Compound  Space group  System  Theory  Remark  Result  lab value
Zn6S2TeSe3  P1  -  DFT-HSE06  doubtful: it includes the strain energy of another functional's geometry  mixing energy relative to Zn3SSe2 and Zn3STe2 in the Cc structure 8.601 meV/atom  -
tetragonal Mg4AuTl  I422, no. 97  -  DFT-PBEsol  -  density of states within about 0.2 eV of the Fermi energy 0.345 states/eV per atom  -
tetragonal Mg2HgZnTe4  P-4m2, no. 115  -  MS2  doubtful: it includes the strain energy of another functional's geometry  formation enthalpy -0.60 eV per atom  -
PdNi2Al  P4/mmm  -  DFT-r2SCAN  -  atomic volume 12.2 Å³ per atom  -
cubic Mg3InN  Pm-3m, no. 221  -  DFT (LDA)  -  formation enthalpy -0.51 eV per atom  -
rhombohedral LaPtCuGa  R3m, no. 160  -  r²SCAN+rVV10  -  formation enthalpy -0.72 eV per atom  -
monoclinic Cd2Nb2S7  C2/m, no. 12  -  MS1  -  conduction-band effective mass 0.42 m_0  -
Rb2SrCd2S4  C2/m  -  TM  doubtful  orientationally averaged effective hole mass (harmonic average) 1.151 m_0  -
Ga3PSb2  I-4m2  at 1.5 GPa  DFT-HSE06  -  calculated band gap E_g 0.96 eV  -
rhombohedral BaPbI  R-3m, no. 166  under uniaxial strain of +3% in the [11-20] direction  rVV10  without LO-TO splitting  maximum zone-center phonon frequency (no LO-TO splitting) 112 1/cm  -
trigonal WVS2Se2  P3m1, no. 156  -  PBEsol+DMFT  -  calculated band gap E_g 0.00 eV  -
orthorhombic BaMo2O4  Imma, no. 74  -  DFT-PBEsol  -  total magnetic moment per atom 0.00 μB/atom  -
tetragonal GaAl4P5  I-4, no. 82  under biaxial strain of -0.8% in the (001) plane  DD-RSH-CAM  -  calculated smallest direct gap 2.759 eV  -
Mg3HgSe4  P-43m  -  DFT-r2SCAN  -  c44 24.42 GPa; Poisson's ratio (Voigt–Reuss–Hill average) 0.350; polycrystalline P-wave velocity 3.994 km s⁻¹; isotropic aggregate V_S 1.917 km s⁻¹; Θ_D (elastic) 214.0 K  -
half-Heusler LiZnAs  -  -  DFT-HSE06  -  calculated smallest direct gap 1.615 eV  band gap = 1.51 eV
cubic CsAsN2  Fd-3m, no. 227  -  PET-OMat-S (machine-learned potential)  -  lowest optical-branch frequency at the BZ center (negative for an imaginary mode) -181.6 1/cm  -